Calculations on randomly placed Al atoms on Ta sites in TaN [P-6m2] (2.9 per 100 lattice sites, or 6% of the Ta sites) with PBEsol yield an RMS atomic displacement from lattice sites of 0.01 angstrom and a largest principal strain against the perfect crystal at equal volume (in any cell, uncertain by up to 2 points) of 0.1 %. Calculations on randomly placed Si vacancies in niobium disilicide (NbSi2) [P6222, #180] (c = 3.2/100 per lattice site, or 5% relative to Si sites only) with PBEsol yield an RMS atomic displacement from lattice sites of 0.04 angstrom and a largest principal strain against the perfect crystal at equal volume (in any cell, uncertain by up to 2 points) of 0.1 %. With PBEsol, we obtain for randomly placed Si atoms on Mo sites in trimolybdenum silicide (Mo3Si) [Pm-3n, #223] (c = 12.0/100 per lattice site, or 16% relative to Mo sites only) an RMS atomic displacement from lattice sites of 0.15 angstrom and a largest principal strain against the perfect crystal at equal volume (in any cell, uncertain by up to 2 points) of 1.0 %. Calculations on randomly placed Lu vacancies in Al3Lu [Pm-3m] (5.8 per 100 lattice sites, or 23% of the Lu sites) with PBEsol yield an RMS atomic displacement from lattice sites of 0.10 angstrom and a largest principal strain against the perfect crystal at equal volume (in any cell, uncertain by up to 2 points) of 0.3 %. Calculations on randomly placed interstitial H atoms in iridium (Ir) [Fm-3m, #225] (defect-to-lattice-site ratio 5.8:100) with PBEsol yield an RMS atomic displacement from lattice sites of 0.03 angstrom, a largest principal strain against the perfect crystal at equal volume (in any cell, uncertain by up to 2 points) of 0.1 % and an average number of Ir neighbors per interstitial atom of 6. Calculations on randomly placed N vacancies in W2N [I41/amd] (3.1 per 100 lattice sites, or 9% of the N sites) with PBEsol yield an RMS atomic displacement from lattice sites of 0.07 angstrom and a largest principal strain against the perfect crystal at equal volume (in any cell, uncertain by up to 2 points) of 1.3 %. With PBEsol, we obtain for randomly placed Ti vacancies in titanium disilicide (TiSi2) [Cmcm, #63] (c = 3.0/100 per lattice site, or 9% relative to Ti sites only) an RMS atomic displacement from lattice sites of 0.08 angstrom and a largest principal strain against the perfect crystal at equal volume (in any cell, uncertain by up to 2 points) of 0.4 %. With PBEsol, we obtain for randomly placed Hf atoms on Si sites in Hf2Si [I4/mcm] (6.2 per 100 lattice sites, or 19% of the Si sites) an RMS atomic displacement from lattice sites of 0.11 angstrom and a largest principal strain against the perfect crystal at equal volume (in any cell, uncertain by up to 2 points) of 1.9 %. With PBEsol, we obtain for randomly placed interstitial C atoms in nickel monoaluminide (NiAl) [Pm-3m, #221] (6.1 per 100 host sites, initial site from a DFT search) (remark: the interstitials may not be on their most stable site; many interstitials left their starting site; a cell changed shape, which a film might not allow; not fully relaxed) an RMS atomic displacement from lattice sites of 0.25 angstrom, a largest principal strain against the perfect crystal at equal volume (in any cell, uncertain by up to 2 points) of 3.3 %, an average number of Al neighbors per interstitial atom of 2.6 and an average number of Ni neighbors per interstitial atom of 3.6. Calculations on randomly placed Cu atoms on Ru sites in RuAl [Pm-3m] (6.1 per 100 lattice sites, or 12% of the Ru sites) with PBEsol yield an RMS atomic displacement from lattice sites of 0.06 angstrom and a largest principal strain against the perfect crystal at equal volume (in any cell, uncertain by up to 2 points) of 0.5 %. Calculations on antisite disorder in zirconium trialuminide (Al3Zr) [Pm-3m, #221] (S_LRO = 0.74, versus 1 for the ordered crystal and 0 for random site occupancy) with PBEsol yield an RMS atomic displacement from lattice sites of 0.08 angstrom and a largest principal strain against the perfect crystal at equal volume (in any cell, uncertain by up to 2 points) of 0.3 %. With PBEsol, we obtain for antisite disorder in Os2Al3 [I4/mmm] (long-range order parameter 0.75, where 1 is ordered and 0 random, begun with parallel moments) an RMS atomic displacement from lattice sites of 0.19 angstrom and a largest principal strain against the perfect crystal at equal volume (in any cell, uncertain by up to 2 points) of 2.0 %. Calculations on randomly placed Si atoms on Ta sites in ditantalum nitride (Ta2N) [P-3m1, #164] (c = 3.0/100 per lattice site, or 5% relative to Ta sites only) with PBEsol (remark: many defects may have changed form on relaxing) yield an RMS atomic displacement from lattice sites of 0.12 angstrom and a largest principal strain against the perfect crystal at equal volume (in any cell, uncertain by up to 2 points) of 1.4 %. Calculations on antisite disorder in Al5W [P6322, #182] (S_LRO = -0.01, versus 1 for the ordered crystal and 0 for random site occupancy) with PBEsol (remark: a cell changed shape, which a film might not allow) yield an RMS atomic displacement from lattice sites of 0.12 angstrom and a largest principal strain against the perfect crystal at equal volume (in any cell, uncertain by up to 2 points) of 3.6 %. Calculations on antisite disorder in dinickel silicide (Ni2Si) [Pnma, #62] (S_LRO = 0.91, versus 1 for the ordered crystal and 0 for random site occupancy) with PBEsol yield an RMS atomic displacement from lattice sites of 0.12 angstrom and a largest principal strain against the perfect crystal at equal volume (in any cell, uncertain by up to 2 points) of 1.2 %. Calculations on randomly placed Si atoms on Pd sites in palladium silicide (Pd2Si) [P-62m, #189] (c = 3.2/100 per lattice site, or 5% relative to Pd sites only) with PBEsol (remark: part may come from the host's own distortion; a cell changed shape, which a film might not allow) yield an RMS atomic displacement from lattice sites of 0.15 angstrom and a largest principal strain against the perfect crystal at equal volume (in any cell, uncertain by up to 2 points) of 4.9 %.